compound & case & theory & remark & result \\
\hline
hexagonal 2H-MoSe$_{2}$ (P63/mmc) with Mo sites 4.17% occupied by Mn (6.7×10²⁰ dopants/cm³) & bulk layered crystal, periodic array of neutral dopants, at the undoped r2SCAN+rVV10 lattice, site symmetry mm2, no spin-orbit coupling & LAK on r2SCAN+rVV10 geometries & not checked against measurements; another form is close in energy, and other methods may prefer it; the valence band edge is ill-defined & theoretical average energy of the lowest majority-spin dopant band in the gap above the VB edge 0.16 eV; theoretical bottom of the lowest-lying majority-spin impurity band within the bandgap, relative to the VBM 0.09 eV; theoretical maximum energy of the lowest majority-spin defect band in the gap above the valence band edge 0.19 eV; occupied fraction of the lowest majority-spin defect band in the energy gap 100 %; percentage of the lowest majority-spin impurity band in the gap residing on Mn 9 %; share on Mn's neighbours of the lowest majority-spin impurity band in the gap 13 % \\
V-substituted 4H-SiC (P63mc, dopant concentration 7.6×10²⁰ cm⁻³, 1.56% of Si positions) & periodic array of neutral dopants, site beside 4 C (quasi-cubic), at the undoped r2SCAN lattice, site symmetry m, no spin-orbit coupling & DFT-r2SCAN & not checked against measurements; another form is close in energy, and other methods may prefer it & theoretical average energy of the lowest majority-spin dopant band in the gap above the VB edge 1.11 eV; theoretical bottom of the lowest-lying majority-spin impurity band within the bandgap, relative to the VBM 1.08 eV; theoretical maximum energy of the lowest majority-spin defect band in the gap above the valence band edge 1.15 eV; occupied fraction of the lowest majority-spin defect band in the energy gap 100 %; percentage of the lowest majority-spin impurity band in the gap residing on V 82 %; share on V's neighbours of the lowest majority-spin impurity band in the gap 4 % \\
silicon (space group Fd-3m) substitutionally doped with manganese to 7.7×10²⁰ atoms/cm³ (1.56 atomic percent) & periodic array of neutral dopants, at the undoped r2SCAN lattice, site symmetry -43m, no spin-orbit coupling & TASK on r2SCAN geometries & not checked against measurements; its carriers are neither clearly free nor bound; the valence band edge is ill-defined & theoretical average energy of the lowest majority-spin dopant band in the gap above the VB edge 0.08 eV; theoretical bottom of the lowest-lying majority-spin impurity band within the bandgap, relative to the VBM -0.17 eV; theoretical maximum energy of the lowest majority-spin defect band in the gap above the valence band edge 0.69 eV; occupied fraction of the lowest majority-spin defect band in the energy gap 89 %; percentage of the lowest majority-spin impurity band in the gap residing on Mn 29 %; share on Mn's neighbours of the lowest majority-spin impurity band in the gap 29 % \\
Cd-doped 3C-SiC (F-43m) with 3.12% of the C sites substituted (1.5×10²¹ cm⁻³) & periodic array of neutral dopants, at the undoped r2SCAN lattice, no spin-orbit coupling & TASK on r2SCAN geometries & not checked against measurements; its carriers are neither clearly free nor bound & theoretical average energy of the lowest majority-spin dopant band in the gap above the VB edge 1.71 eV; theoretical bottom of the lowest-lying majority-spin impurity band within the bandgap, relative to the VBM 1.56 eV; theoretical maximum energy of the lowest majority-spin defect band in the gap above the valence band edge 2.05 eV; occupied fraction of the lowest majority-spin defect band in the energy gap 100 %; percentage of the lowest majority-spin impurity band in the gap residing on Cd 29 %; share on Cd's neighbours of the lowest majority-spin impurity band in the gap 27 % \\
P63mc AlN containing 3.0×10²¹ cm⁻³ of Se_N substitutional defects (6.25% of N sites) & periodic array of neutral dopants, at the undoped r2SCAN lattice, no spin-orbit coupling & LAK on r2SCAN geometries & not checked against measurements; the structure may be peculiar to so small a cell & theoretical average energy of the lowest majority-spin dopant band in the gap above the VB edge 0.14 eV; theoretical bottom of the lowest-lying majority-spin impurity band within the bandgap, relative to the VBM -0.27 eV; theoretical maximum energy of the lowest majority-spin defect band in the gap above the valence band edge 0.50 eV; occupied fraction of the lowest majority-spin defect band in the energy gap 100 %; percentage of the lowest majority-spin impurity band in the gap residing on Se 34 %; share on Se's neighbours of the lowest majority-spin impurity band in the gap 11 % \\
4H-SiC (P63mc) doped with zinc to 1.3×10²¹ cm⁻³ (2.78% of the carbon sites) & periodic array of neutral dopants, site beside 4 Si (hexagonal), at the undoped r2SCAN lattice, site symmetry 3m, no spin-orbit coupling & TASK on r2SCAN geometries & not checked against measurements; another form is close in energy, and other methods may prefer it & theoretical average energy of the lowest majority-spin dopant band in the gap above the VB edge 1.32 eV; theoretical bottom of the lowest-lying majority-spin impurity band within the bandgap, relative to the VBM 1.15 eV; theoretical maximum energy of the lowest majority-spin defect band in the gap above the valence band edge 1.39 eV; occupied fraction of the lowest majority-spin defect band in the energy gap 100 %; percentage of the lowest majority-spin impurity band in the gap residing on Zn 31 %; share on Zn's neighbours of the lowest majority-spin impurity band in the gap 30 % \\